Computed values

Within N12, yttrium copper selenide (Y₃CuSe₆) in P1̄, no. 2 is found to have a formation enthalpy of -1.21 eV per atom.